AlPd$_6$Ba$_2$P [R$\bar{3}$m] by r2SCAN meta-GGA => quadrupole coupling size (Al) 20.1 MHz, highest NQR line (Al) 6.03 MHz, field gradient Vzz (P) 1.47 ×10²¹ V/m², field gradient's asymmetry (P) 0.00
C$_5$H$_6$F$_6$O$_2$ [P1] by HSE06 hybrid DFT => computed least direct gap 7.66 eV, computed band gap with spin-orbit coupling 7.66 eV